Simulation summary

Calculations on vanadium at the titanium position in rutile TiO₂ in No. 136 with r2SCAN meta-GGA yield a nearest-neighbour V–O distance, charge state 0 of 1.78 angstrom, a Δr(V) from the lattice site, q = 0 of 0.13 angstrom, a nearest-neighbour V–O distance, charge state -1 of 1.98 angstrom, a Δr(V) from the lattice site, q = -1 of 0.00 angstrom, a nearest-neighbour V–O distance, charge state -2 of 2.00 angstrom and a Δr(V) from the lattice site, q = -2 of 0.00 angstrom. Calculations on vanadium at the zirconium position in ferroelectric orthorhombic ZrO₂ with r2SCAN meta-GGA yield a nearest-neighbour V–O distance, charge state -2 of 2.07 angstrom and a Δr(V) from the lattice site, q = -2 of 0.28 angstrom. With DD-RSH-CAM, we obtain for vanadium at the zinc position in O1 Zn1 a nearest-neighbour V–O distance, charge state +3 of 1.69 angstrom, a Δr(V) from the lattice site, q = +3 of 0.01 angstrom, a nearest-neighbour V–O distance, charge state +2 of 1.78 angstrom, a Δr(V) from the lattice site, q = +2 of 0.02 angstrom, a nearest-neighbour V–O distance, charge state +1 of 1.90 angstrom and a Δr(V) from the lattice site, q = +1 of 0.02 angstrom. Calculations on vanadium (V, which isn't a vacancy) on Sn's site in α-SnO in P4/nmm with DD-RSH-CAM yield a nearest-neighbour V–O distance, charge state 0 of 2.00 angstrom and a Δr(V) from the lattice site, q = 0 of 0.51 angstrom.